Simulation summary

r2SCAN+U predicts that LiMn2(PO4)2·2H2O [P1] has an electrons per atom (filled shells, O 2p) of 5.1 and a band centre from the valence band top (filled shells, O 2p) of -4.45 eV. DFT-r2SCAN predicts that Ca2Pd2Pt [Immm] (remark: metallic, and in good metals electrons carry most of the heat) has a bulk over shear modulus of 2.88, a longitudinal sound speed of 4.07 km/s, a transverse sound speed of 1.98 km/s, a mean sound speed of 2.23 km/s, a Debye temperature of 241 K and a minimum lattice thermal conductivity of 0.59 W/(m K).